Computed values

reaction (CH3)2NNH2* → N(CH3)2* + NH2* on Ru(0001) precovered with 1.3 PhEt per nm², 1.59 nm² cell, PhEt: ethylbenzene by harmonic transition-state theory on rev-vdW-DF2 (remark: this method missed its lab check on clean surfaces' barriers; any barrier to entering the layer is left out; may be too fast, as any rise to the separated fragments isn't counted) -> log10 of the reaction probability per collision from the gas (300 °C, if the layer doesn't block it) 0.0